Simulation summary

- AlCu (space group P-1), under uniaxial strain of +2% in the [001] direction: DFT (r2SCAN) DOS within ~0.2 eV of E_F 0.207 states/eV per atom, E_strain 3.464 meV atom⁻¹, uniaxial normal stress (compression negative) 3.949 GPa